Simulation summary

DFT-HSE06 gives a Si dangling bond (backed by three N) with added H near the interface of Si3N4 on the polar faces of Al0.25Ga0.75N (1.0 Å into the amorphous Si3N4 from interface 2, the N face, (000-1), of Al0.25Ga0.75N against Si3N4) (remark: one site in one model; a lower structure may be missing; a form with H as a separate proton is probably lower; not checked against measurements) a binding energy (positive if bound) relative to a free H atom (charge 0 before and after) of 3.94 eV and a binding energy (positive if bound) relative to a free H atom (Fermi level at the VBM of Al0.25Ga0.75N) of 0.70 eV. HISS predicts that W_Zn with added H near the a-HfO2/a-InGaZn4O7 interface (2.7 Å into the amorphous InGaZn4O7 from interface 1) (remark: one site in one model; includes a wider rearrangement of the stack; an unsure charge correction; its depth differs with its charge; not checked against measurements) has a binding energy (positive if bound) relative to a free H atom (charge +4 before and after) of 2.57 eV, a binding energy (positive if bound) relative to a free H atom (Fermi level at the VBM of amorphous InGaZn4O7) of 5.32 eV and a binding energy (positive if bound) relative to a free H atom (Fermi level at mid-gap of amorphous InGaZn4O7) of 3.62 eV. HISS predicts that N on Si's site with added H near the interface of nitrided SiO2 on 4H-SiC(11-20) (2.3 Å into the 4H-SiC from interface 1) (remark: one site in one model; includes a wider rearrangement of the stack; the passivant doesn't stay bonded at the defect; its depth differs with its charge; not checked against measurements) has a binding energy (positive if bound) relative to a free H atom (charge +1 before and after) of 2.20 eV and a binding energy (positive if bound) relative to a free H atom (Fermi level at the VBM of 4H-SiC) of 3.68 eV. DFT-r2SCAN gives an O vacancy with added H near the interface of Al-doped HfO2/SiO2 on Si(001) (0.5 Å into the amorphous SiO2 from interface 2, the first interface of SiO2 with HfO2) (remark: one site in one model; not checked against measurements) a binding energy (positive if bound) relative to a free H atom (charge 0 before and after) of 0.94 eV. DFT-HSE06 predicts that a V_O–H complex near the m-HfO2(001)/a-SiO2 interface (0.7 Å into the monoclinic HfO2 from interface 1) (remark: one site in one model; not checked against measurements) has a binding energy (positive if bound) relative to a free H atom (charge +1 before and after) of 3.68 eV. DFT-r2SCAN gives the near-interfacial Au_Si defect with H incorporated in SiO2-on-Si(001) (3.6 Å into the Si from interface 1) (remark: one site in one model; not checked against measurements) a binding energy (positive if bound) relative to a free H atom (Fermi level at the CBM of Si) of 2.15 eV. HISS predicts that a Ga vacancy with added H near the interface of Al2O3 on GaN(0001) (3.4 Å into the GaN from interface 1, the Ga face, (0001), of GaN against Al2O3) (remark: one site in one model; the defect moves or rebonds away from this site; includes a wider rearrangement of the stack; not checked against measurements) has a binding energy (positive if bound) relative to a free H atom (charge +4 before and after) of 4.70 eV, a binding energy (positive if bound) relative to a free H atom (charge +3 before and after) of 4.55 eV, a binding energy (positive if bound) relative to a free H atom (charge +2 before and after) of 4.00 eV, a binding energy (positive if bound) relative to a free H atom (charge +1 before and after) of 5.03 eV and a binding energy (positive if bound) relative to a free H atom (Fermi level at mid-gap of GaN) of 4.42 eV. DFT-r2SCAN predicts that C_O with added H near the a-Al2O3/a-InGaZn4O7 interface (6.6 Å into the amorphous InGaZn4O7 from interface 1) (remark: one site in one model; includes a wider rearrangement of the stack; the passivant doesn't stay bonded at the defect; not checked against measurements) has a binding energy (positive if bound) relative to a free H atom (charge +2 before and after) of 1.86 eV, a binding energy (positive if bound) relative to a free H atom (charge +1 before and after) of 3.13 eV, a binding energy (positive if bound) relative to a free H atom (charge 0 before and after) of 3.11 eV and a binding energy (positive if bound) relative to a free H atom (charge -1 before and after) of 3.89 eV. DFT-HSE06 predicts that a Si vacancy–H complex near the Si4O5N2/Si(001) interface (1.0 Å into the Si from interface 1) (remark: one site in one model; the defect moves or rebonds away from this site; not checked against measurements) has a binding energy (positive if bound) relative to a free H atom (charge 0 before and after) of 3.19 eV and a binding energy (positive if bound) relative to a free H atom (Fermi level at the CBM of Si) of 3.32 eV. DFT-HSE06 gives a near-interface Ga dangling bond (three N neighbours) with an extra H, Si3N4 on polar-face GaN (0.6 Å into the GaN from interface 1, the Ga face, (0001), of GaN against Si3N4) (remark: one site in one model; a lower structure may be missing; a form with H as a separate proton is probably lower; not checked against measurements) a binding energy (positive if bound) relative to a free H atom (charge 0 before and after) of 3.48 eV and a binding energy (positive if bound) relative to a free H atom (Fermi level at the VBM of GaN) of 0.83 eV. DFT-r2SCAN gives a V_N–H complex near the Si(001)/Si2N2O interface (0.2 Å into the Si from interface 1) (remark: one site in one model; the defect moves or rebonds away from this site; includes a wider rearrangement of the stack; not checked against measurements) a binding energy (positive if bound) relative to a free H atom (charge 0 before and after) of 3.19 eV, a binding energy (positive if bound) relative to a free H atom (Fermi level at the VBM of Si) of 2.85 eV, a binding energy (positive if bound) relative to a free H atom (Fermi level at mid-gap of Si) of 3.19 eV and a binding energy (positive if bound) relative to a free H atom (Fermi level at the CBM of Si) of 2.96 eV. DFT-HSE06 predicts that O vacancy with added H near the amorphous HfO2/amorphous Al2O3 interface (0.1 Å into the amorphous Al2O3 from interface 1) (remark: one site in one model; the defect moves or rebonds away from this site; a lower structure may be missing; the passivant doesn't stay bonded at the defect; its depth differs with its charge; not checked against measurements) has a binding energy (positive if bound) relative to a free H atom (Fermi level at mid-gap of amorphous HfO2) of 2.48 eV.